Computed values

surface reaction CH3NCH2* → CH3N* + CH2* on θ-phase CuAl2(101) (Al/Cu termination); rev-vdW-DF2; carbon-nitrogen distance in the activated complex (bond being broken): 2.03 angstrom; imaginary frequency of the transition state (magnitude, rigid slab): 462 1/cm; q_ads(TS), net Bader charge: -1.72 e; zero-point energy correction to the forward activation energy: -0.10 eV